Relaxed structures from a DFT study of the gas-phase reaction Mo(CO)5 + SiF(OH)(OSiH3)2 → MoH(OSiF(OSiH3)2)(CO)5; second reactant: a molecular model of a silanol beside a fluoride, surface modeled: silica

They can include metastable forms and fragments. Learned potentials proposed many of the starting structures.

A free molecule (5 C, 1 F, 7 H, 1 Mo, 8 O and 3 Si atoms, singlet), relaxed in ωB97X-D3(BJ):
25
pbc="F F F"
Mo 0.625 1.165 -1.562
C 2.378 1.834 -0.619
O 3.311 2.202 -0.093
C 1.732 1.265 -3.189
O 2.397 1.316 -4.129
C -0.075 3.102 -1.148
O -0.461 4.138 -0.903
C 1.173 -0.862 -1.642
O 1.465 -1.954 -1.69
C -1.206 0.453 -2.287
O -2.179 0.077 -2.729
H 0.281 1.94 -3.043
O 0.067 0.775 0.419
Si -1.119 -0.144 0.921
F -2.535 0.55 0.643
O -1.178 -1.571 0.125
Si -1.265 -3.138 0.613
H -2.525 -3.39 1.356
H -1.223 -3.985 -0.605
H -0.107 -3.469 1.482
O -1.029 -0.448 2.517
Si 0.114 -0.047 3.631
H 0.188 1.426 3.802
H -0.274 -0.677 4.916
H 1.445 -0.558 3.213
